When the N$_\text{i}$ defect in ruthenium metal (Ru) in No. 194 (p(NH$_{3}$) = p(H$_{2}$) = 1 bar, assuming no compound formation) is calculated with RPBE on rescaled r2SCAN geometries (remark: the same calculation in r2SCAN missed its lab check on heats of solution), the log10 of the solubility in N atoms per host atom (100 °C) is -34.1, the log10 of the solubility in N atoms per host atom (400 °C) is -18.3 and the log10 of the solubility in N atoms per host atom (800 °C) is -10.8.
We ran ωB97M-V/SMD//B3LYP-D4 on the aqueous cleavage of the Si-F bond of Si(OSiH3)2(OH)-F (a cluster model of fluorinated SiO2) by OH⁻ (3 additional explicit water molecules, 1 M etchant, associative mechanism) (remark: this method missed its lab check) and found that its electronic energy of the reactant complex relative to the separated reactants is -99.3 kJ/mol, its electronic energy of the first transition state relative to the separated reactants (Si-O forms and 2 H transfers) is -47.1 kJ/mol, its electronic energy of the intermediate relative to the separated reactants (adduct) is -114.3 kJ/mol, its electronic energy of the second transition state relative to the separated reactants (Si-F breaks) is -97.7 kJ/mol and its electronic energy of the product complex relative to the separated reactants is -115.5 kJ/mol.
When Cl atom transfer from adsorbed SiCl$_{2}$N(CH$_{3}$)$_{2}$ to the Si-terminated CoSi$_{2}$(111) surface, leaving SiClN(CH$_{3}$)$_{2}$* is calculated with optB88-vdW//rev-vdW-DF2 (remark: not checked against measurements), the reaction energy (each species adsorbed separately) is 0.38 eV.
We ran RPBE//r2SCAN+rVV10 on the reaction O-HfCl3* + MeOH → O-HfCl2(OMe)* + HCl (co-reactant's ligand exchange; following O-H* + HfCl4 → O-HfCl3* + HCl; the grafted Hf is bonded to one O and one OH of the surface) on α-cristobalite SiO2(101) with 4.9 single silanols per nm² (1.63 nm² cell) (remark: not checked against measurements) and found that its adsorption energy before reaction (negative if bound) is -0.45 eV, its reaction energy (from the separated reactants to the separated products) is 0.19 eV, its reaction energy (from the separated reactants to the separated products, at the best site found) is 0.18 eV, its reaction energy (from the separated reactants to the adsorbed products, before desorption) is 0.23 eV and its desorption energy of the gaseous product is -0.04 eV.